First-principles data

crystal, system, theory, remark, result
IrO(acac)* → Ir(acac)* + O* on the Ir(211) surface, acac: acetylacetonate, harmonic transition-state theory on r2SCAN+rVV10//rev-vdW-DF2, "the same calculation in rev-vdW-DF2 missed its lab check on barriers; the barrier may be too low, as DFT didn't follow the whole path", "log10 of the rate constant of the forward reaction in s⁻¹ at 200 °C 6.4; log10 of the rate constant of the forward reaction in s⁻¹ at 300 °C 7.6; log10 of the rate constant of the forward reaction in s⁻¹ at 400 °C 8.4; log10 k_b (s⁻¹ per site, unit coverages) at 300 °C 3.8"
surface reaction WOBr₃_ads → WOBr₂_ads + Br_ads on single-crystal W(110), -, harmonic transition-state theory on rev-vdW-DF2, "this method missed its lab check on barriers; a bond is so stretched that an adsorbate may be little more than its pieces; the barrier may be too low, as DFT didn't follow the whole path; the path may not begin at the reactant's pose; DFT didn't follow the whole path", log10 of the rate constant of the forward reaction in s⁻¹ at 200 °C 11.1; log10 of the rate constant of the forward reaction in s⁻¹ at 300 °C 11.4; log10 of the rate constant of the forward reaction in s⁻¹ at 400 °C 11.5
reaction H2* + Br* → HBr* + H* on Si/Ti-terminated C54-TiSi2(131) (axes a < b < c), -, harmonic transition-state theory on r2SCAN+rVV10//rev-vdW-DF2, the same calculation in rev-vdW-DF2 missed its lab check on barriers; DFT didn't follow the whole path, "log10 of the site-normalized forward rate constant in s⁻¹ at unit coverages, 200 °C -9.6; log10 of the site-normalized forward rate constant in s⁻¹ at unit coverages, 300 °C -5.7; log10 of the site-normalized forward rate constant in s⁻¹ at unit coverages, 400 °C -2.9"
reaction AlH3(N(CH3)3)* → AlH2(N(CH3)3)* + H* on Al-terminated θ-CuAl2(001) precovered with 15.7 Al per nm², surface cell area 1.46 nm², harmonic transition-state theory on RPBE//rev-vdW-DF2, "may be too fast, as any rise to the separated fragments isn't counted", "log10 of the rate constant of the forward reaction in s⁻¹ at 200 °C 10.3; log10 of the rate constant of the forward reaction in s⁻¹ at 300 °C 10.8; log10 of the rate constant of the forward reaction in s⁻¹ at 400 °C 11.1; log10 γ at 300 °C, γ = reaction probability per gas-surface collision -3.1"
surface reaction CH₃CCH_ads → CH₃CC_ads + H_ads on single-crystal Rh(111), -, harmonic transition-state theory on RPBE//rev-vdW-DF2, -, "log10 of the rate constant of the forward reaction in s⁻¹ at 200 °C 3.8; log10 of the rate constant of the forward reaction in s⁻¹ at 300 °C 5.6; log10 of the rate constant of the forward reaction in s⁻¹ at 400 °C 6.8; log10 k_b (s⁻¹ per site, unit coverages) at 300 °C 7.4; log10 γ at 300 °C, γ = reaction probability per gas-surface collision 0.0"
conversion of adsorbed CH₃OH and adsorbed oxygen into adsorbed CH₃O and adsorbed OH on Ru(101̄5), -, harmonic transition-state theory on RPBE//rev-vdW-DF2, "the barrier may be too low, as DFT didn't follow the whole path", "log10 of the site-normalized forward rate constant in s⁻¹ at unit coverages, 200 °C 6.4; log10 of the site-normalized forward rate constant in s⁻¹ at unit coverages, 300 °C 7.4; log10 of the site-normalized forward rate constant in s⁻¹ at unit coverages, 400 °C 8.1; log10 k_b (s⁻¹ per site, unit coverages) at 300 °C 3.6"
reaction cyclo[CH(Si)CHCHCHCH]* → (Cp)* + Si* on Si-terminated NbSi2(10-12), -, harmonic transition-state theory on optB88-vdW//rev-vdW-DF2, "the same calculation in rev-vdW-DF2 missed its lab check on barriers; the barrier may be too low, as DFT didn't follow the whole path", "log10 of the rate constant of the forward reaction in s⁻¹ at 200 °C 3.4; log10 of the rate constant of the forward reaction in s⁻¹ at 300 °C 5.3; log10 of the rate constant of the forward reaction in s⁻¹ at 400 °C 6.6; log10 k_b (s⁻¹ per site, unit coverages) at 300 °C 5.6"
bond scission in Ta(HF)NF₃* to give TaNF₃* and HF* on the N-terminated ε-TaN(101̄1) slab, -, harmonic transition-state theory on RPBE//rev-vdW-DF2, "freeing the products takes more than this barrier; only an estimate, as no saddle converged; a reactant or product has no intact minimum; further bonds break past the saddle", log10 of the rate constant of the forward reaction in s⁻¹ at 200 °C 12.4; log10 of the rate constant of the forward reaction in s⁻¹ at 300 °C 12.4; log10 of the rate constant of the forward reaction in s⁻¹ at 400 °C 12.4
transfer of N(CH₃)₂ from adsorbed Al(N(CH₃)₂)(Me-amd) onto the Al/Ir-terminated IrAl(110) surface to leave adsorbed Al(Me-amd), "Me-amd: N,N'-dimethylacetamidinate", harmonic transition-state theory on optB88-vdW//rev-vdW-DF2, the same calculation in rev-vdW-DF2 missed its lab check on barriers, "log10 of the rate constant of the forward reaction in s⁻¹ at 200 °C 3.2; log10 of the rate constant of the forward reaction in s⁻¹ at 300 °C 5.0; log10 of the rate constant of the forward reaction in s⁻¹ at 400 °C 6.2; log10 k_b (s⁻¹ per site, unit coverages) at 300 °C 8.9"
surface reaction CH₂C(C)O_ads → CHC(C)O_ads + H_ads on single-crystal Mo(111), -, harmonic transition-state theory on r2SCAN+rVV10//rev-vdW-DF2, the same calculation in rev-vdW-DF2 missed its lab check on barriers, "log10 of the rate constant of the forward reaction in s⁻¹ at 200 °C 4.9; log10 of the rate constant of the forward reaction in s⁻¹ at 300 °C 6.3; log10 of the rate constant of the forward reaction in s⁻¹ at 400 °C 7.3; log10 k_b (s⁻¹ per site, unit coverages) at 300 °C 3.1"
transfer of CH₃NC(CH₃)NCH₂ from adsorbed Ni(CH₃NC(CH₃)NCH₂)(Me-amd) onto the Ni/Si-terminated NiSi(111) surface to leave adsorbed Ni(Me-amd), "Me-amd: N,N'-dimethylacetamidinate", harmonic transition-state theory on optB88-vdW//rev-vdW-DF2, "the same calculation in rev-vdW-DF2 missed its lab check on barriers; the barrier may be far too high, as the path may not begin at the reactant's lowest pose", "log10 of the rate constant of the forward reaction in s⁻¹ at 200 °C 3.6; log10 of the rate constant of the forward reaction in s⁻¹ at 300 °C 5.4; log10 of the rate constant of the forward reaction in s⁻¹ at 400 °C 6.7; log10 k_b (s⁻¹ per site, unit coverages) at 300 °C 3.0"
surface reaction CH₂_ads → CH_ads + H_ads on single-crystal Ni(111), -, harmonic transition-state theory on rev-vdW-DF2, this method missed its lab check on barriers, "log10 of the rate constant of the forward reaction in s⁻¹ at 200 °C 10.8; log10 of the rate constant of the forward reaction in s⁻¹ at 300 °C 11.2; log10 of the rate constant of the forward reaction in s⁻¹ at 400 °C 11.5; log10 k_b (s⁻¹ per site, unit coverages) at 300 °C 7.7"
"loss of one Cl atom from adsorbed SiBrCl₂ to the surface, forming SiBrCl* and Cl*, on Si-terminated MoSi₂(112) in the tetragonal phase", -, harmonic transition-state theory on optB88-vdW//rev-vdW-DF2, the same calculation in rev-vdW-DF2 missed its lab check on barriers; the saddle is mainly another motion than the bond's breaking, "log10 of the rate constant of the forward reaction in s⁻¹ at 200 °C 9.1; log10 of the rate constant of the forward reaction in s⁻¹ at 300 °C 9.7; log10 of the rate constant of the forward reaction in s⁻¹ at 400 °C 10.0; log10 k_b (s⁻¹ per site, unit coverages) at 300 °C 7.1"
the reaction Si2H6* + F* → SiH3SiH2* + HF* on Si-terminated Mo3Si(110), -, harmonic transition-state theory on rev-vdW-DF2, this method missed its lab check on barriers; an adsorbate has partly split, "log10 of the site-normalized forward rate constant in s⁻¹ at unit coverages, 200 °C 0.2; log10 of the site-normalized forward rate constant in s⁻¹ at unit coverages, 300 °C 2.4; log10 of the site-normalized forward rate constant in s⁻¹ at unit coverages, 400 °C 4.0; log10 k_b (s⁻¹ per site, unit coverages) at 300 °C 7.2"
H₂O(ads) → OH(ads) + H(ads) on Si-terminated TaSi₂(101̄2), -, harmonic transition-state theory on r2SCAN+rVV10//rev-vdW-DF2, the same calculation in rev-vdW-DF2 missed its lab check on barriers; the surface itself rearranges, "log10 of the rate constant of the forward reaction in s⁻¹ at 200 °C 8.9; log10 of the rate constant of the forward reaction in s⁻¹ at 300 °C 9.4; log10 of the rate constant of the forward reaction in s⁻¹ at 400 °C 9.7; log10 k_b (s⁻¹ per site, unit coverages) at 300 °C -0.7; log10 γ at 300 °C, γ = reaction probability per gas-surface collision -1.6"
reaction Co(CH3CH(CH3)NCHCNCH(CH3)CH3)(iPr-dad)* → Co(iPr-dad)* + CH3CH(CH3)NCHCNCH(CH3)CH3* on Co/Si-terminated CoSi(100), "iPr-dad: 1,4-diisopropyl-1,4-diazabutadiene", harmonic transition-state theory on rev-vdW-DF2, "this method missed its lab check on barriers; the saddle has no imaginary mode on a rigid slab; close to its periodic image, so may depend on the cell's size; the barrier may be too low, as DFT didn't follow the whole path", "log10 of the rate constant of the forward reaction in s⁻¹ at 200 °C 4.8; log10 of the rate constant of the forward reaction in s⁻¹ at 300 °C 6.3; log10 of the rate constant of the forward reaction in s⁻¹ at 400 °C 7.3; log10 k_b (s⁻¹ per site, unit coverages) at 300 °C -0.2"